Computed values

Cs₅I₄F (I4); r2SCAN+rVV10; mean Bader basin volume (Cs): 40.8 Å³; mean Bader basin volume (I): 62.3 Å³; mean Bader basin volume (F): 21.0 Å³
Ho(NO3)3 (P21/c); r2SCAN+rVV10; mean Bader basin volume (Ho): 12.3 Å³; mean Bader basin volume (N): 5.7 Å³; mean Bader basin volume (O): 14.0 Å³
Ti₅Pd₄Pt (P4/mmm); r2SCAN; mean Bader basin volume (Ti): 10.6 Å³; mean Bader basin volume (Pd): 20.0 Å³; mean Bader basin volume (Pt): 21.1 Å³
GaSn₂Bi (R3m); r2SCAN+rVV10; mean Bader basin volume (Ga): 20.7 Å³; mean Bader basin volume (Sn): 27.7 Å³; mean Bader basin volume (Bi): 33.7 Å³
Ba₄Fe₃O₁₀ (I4/mmm); r2SCAN+U; mean Bader basin volume (Ba): 21.3 Å³; mean Bader basin volume (Fe): 7.1 Å³; mean Bader basin volume (O): 12.3 Å³
RhIrGe₄ (C2/c); r2SCAN; mean Bader basin volume (Rh): 18.4 Å³; mean Bader basin volume (Ir): 21.1 Å³; mean Bader basin volume (Ge): 15.8 Å³
Sr₂NpO₄ (Pbam); r2SCAN+U; mean Bader basin volume (Sr): 17.0 Å³; mean Bader basin volume (Np): 17.0 Å³; mean Bader basin volume (O): 15.9 Å³
TlPbGeTe₃ (P2₁/m); r2SCAN+rVV10; mean Bader basin volume (Tl): 32.9 Å³; mean Bader basin volume (Pb): 27.8 Å³; mean Bader basin volume (Ge): 20.4 Å³; mean Bader basin volume (Te): 39.9 Å³